DFT results

V_O with 2 added H near the a-Al2O3/a-In3GaZn2O8 interface, z = 0.4 Å into amorphous In3GaZn2O8, with z = 0 at interface 1
functional: HISS
remark: one site in one model; a lower structure may be missing; the passivant doesn't stay bonded at the defect; not checked against measurements
passivation reaction energy (negative if exothermic) exchanging atoms with H2 molecules (Fermi level at mid-gap of amorphous In3GaZn2O8): -3.44 eV

vacancy-compensated Fe-doped Hf0.5Zr0.5O2 in the antipolar Pbca structure, 6.25% Fe on cation sites, 1.56% V_O on O sites, zero pressure, one Hf15Zr15Fe2O63 SQS
functional: r2SCAN+rVV10
volume per cation site: 33.12 Å³
net spin moment of the cell (from a start with parallel spins): 10 μB

cluster of 4 Rh atoms on a MoSe2 monolayer, best structure from the search, no reaction with the substrate
functional: rev-vdW-DF2
remark: the same calculation in r2SCAN+rVV10 missed its lab check
binding energy per atom against isolated adatoms (positive if bound): 0.74 eV
energy per atom relative to the bulk metal: 2.37 eV
binding energy per atom against free atoms (positive if bound): 3.74 eV

θ-alumina, F on the O site (FO), charge 0, spin 1/2, on the O site with 3 Al at a mean 1.79 Å, about Cs symmetry, nucleus: O with 3 Al at 1.76 to 1.87 Å, 3.05 Å from the atom with the most spin
functional: r2SCAN on HSE06 geometries
remark: this charge is never the stable one
quadrupole coupling eQVzz/h of ¹⁷O: 3.10 MHz
net spin on the atom (in its Voronoi cell): 0.041 electrons

interstitial-site C at the 70° asymmetric boundary joining (10 -6 -4 1) and (8 -6 -2 -9) grain surfaces in Ru (hcp), rank 9 among 94 sites, lowest MLIP energy first, solute density 0.99 nm⁻²
functional: PBEsol
remark: not checked against measurements
segregation energy from its most stable site in bulk Ru (negative if bound): -1.34 eV

GaN (gallium nitride), F on the N site (FN), charge +2, C3v symmetry, atom: the defect's F, with 4 Ga as neighbours
functional: r²SCAN
on-site force constant (stiffest axis, with all other atoms held): 3.80 eV/Å²
on-site force constant (middle axis, with all other atoms held): 3.74 eV/Å²
on-site force constant (softest axis, with all other atoms held): 3.56 eV/Å²

c-boron phosphide, interstitial Ti (Ti_i), atoms exchanged with reservoirs of the pure elements
functional: HSE06
remark: a lower state may be missing; a hybrid suits this metal reservoir poorly; not checked against measurements
formation energy with Fermi level in mid gap: 4.24 eV
most stable charge with Fermi level in mid gap: 1 e
formation energy with Fermi level at valence band top (charge +2): 2.90 eV
formation energy with Fermi level at valence band top (charge +1): 3.26 eV
formation energy with Fermi level at valence band top (charge 0): 4.62 eV
formation energy with Fermi level at valence band top (charge -1): 6.37 eV

rhombohedral InGaZnO4 (R3m) with Ta substituting for 25% of the Ga (3.1×10²¹ dopants per cm³), non-SOC calculation, crystal with distinct Ga and Zn layers, ordered array of charge-neutral dopants, undoped lattice constants from r2SCAN
functional: r²SCAN
remark: not checked against measurements; dopant states pin the Fermi level, so the carrier count is an estimate
mean energy of the lowest minority-spin Ta d level in the conduction band (above the valence band edge): 4.55 eV
bottom of the lowest minority-spin Ta d level in the conduction band (above the valence band edge): 4.40 eV
top of the lowest minority-spin Ta d level in the conduction band (above the valence band edge): 4.70 eV
filling of the lowest minority-spin Ta d level in the conduction band: 0.0 %
share on Ta of the lowest minority-spin Ta d level in the conduction band: 54 %

surface reaction AlH(CH3)2* + NiCl2* ⟶ AlH(CH3)2Cl* + NiCl* on the Al/Ni-terminated NiAl(110) slab
functional: rev-vdW-DF2
remark: this method puts whole depositions too far uphill
reaction energy (each species adsorbed separately): 0.56 eV

hydroxylated wurtzite ZnO(0001) surface with 5.6 OH per nm² in bridge sites, surface O atom (bonded to H and 2 Zn; accepting an H bond from N; 0.3 Å above the adsorbate-free surface's top heavy atom; one of 2 alike) beside intact adsorbed aniline, adsorbate coverage of 0.92 per nm²
functional: r2SCAN ΔSCF on r2SCAN+rVV10 geometries
remark: the slab has an unscreened polarization field; a bond of the surface opens
final-state (screening) part of the O 1s shift (relative to the substrate's own line): 1.03 eV

vacancy-compensated Zn-doped Pca2₁ Hf0.5Zr0.5O2, Zn on 3.12% of cation sites and vacancies on 1.56% of O sites, (001) film, 0% epitaxial strain, one Zr16Hf15ZnO63 SQS supercell
functional: r2SCAN+rVV10
remark: not checked against measurements
mean static permittivity (at fixed strain): 23.0
static permittivity normal to the film (at fixed strain): 24.8
mean optical permittivity: 4.86
static permittivity along the long axis a (at fixed strain): 19.9
static permittivity along b (at fixed strain): 24.4
static permittivity along the polar axis c (at fixed strain): 24.8

monoclinic InGaZnO4 (IGZO) (space group P2/m), Hg on the Ga site (HgGa), Ga and Zn ordered in rows, charge 0, spin 1/2, about Cs symmetry, nucleus: Hg with 5 O at 2.09 to 2.21 Å, part of the defect, 2.18 Å from the atom with the most spin
functional: HSE06
remark: the isotropic part lacks core polarization
isotropic ¹⁹⁹Hg hyperfine coupling a: -1941 MHz
axial ¹⁹⁹Hg hyperfine coupling b (A∥ = a + 2b): 135 MHz

the gas-phase reaction Co(acac)3 → Co(acac)2 + acac, acac: acetylacetonate
functional: r2SCAN+rVV10//PBE0-D3(BJ)
remark: not checked against measurements
reaction enthalpy at 298 K: 253.5 kJ/mol

electron-induced dipolar dissociation of gaseous TaOBr2 into Br⁻ and TaOBr⁺
functional: B2GP-PLYP-D3(BJ)//ωB97X-D3(BJ)
remark: not checked against measurements
thermochemical threshold energy at 0 K: 9.16 eV

V_O near the a-SiO2/a-InGaZnO4 interface, model 2, a-SiO2 side, 5.7 Å from interface 1, site with 2 Si nearest neighbors
functional: HSE06
remark: one site in one model; this method missed its lab check
isotropic Si-29 hyperfine coupling of the atom with the most spin (charge state +1): -251.0 MHz

SiH3SiH on Si-terminated RhSi(011) in the MnP structure, indexed with b < a < c
functional: rev-vdW-DF2
remark: some starts fell apart, so it may be short-lived
shortest bond from adsorbate Si to surface Rh: 2.40 Å
shortest bond from adsorbate Si to surface Si: 2.69 Å
shortest bond from adsorbate H to surface Rh: 1.70 Å
longest Si-H bond length within the adsorbate: 1.76 Å
Si-Si bond length within the adsorbate: 2.44 Å